SG4 run on orthorhombic Ta-W-Ir-Pt compound TaWIrPt5 (#38) finished: density of states within about 0.2 eV of the Fermi level = 0.643 states/eV per atom
r2SCAN+rVV10 run on cubic CoRu2Sb (cobalt ruthenium antimonide) (#225), +3% (111) biaxial strain, out-of-plane dimension fixed finished: density of states within about 0.2 eV of the Fermi level = 0.919 states/eV per atom, mean Fermi velocity = 2.571 10⁵ m/s, spin polarisation near the Fermi level = -19.14 %, largest spin moment on one atom = 2.037 μB, orbital moment of the most magnetic element = 0.104 μB, energy relative to the unstrained cell = 39.75 meV/atom
GGA-PBEsol run on orthorhombic La-Ni compound La2Ni3 (#64), -1% [001] uniaxial strain finished: density of states within about 0.2 eV of the Fermi level = 0.845 states/eV per atom, energy relative to the unstrained cell = 0.280 meV/atom, uniaxial stress, positive in tension = -0.386 GPa
HSE run on ReIr3 (P63/mmc) (remark: doubtful) finished: density of states within about 0.2 eV of the Fermi level = 0.789 states/eV per atom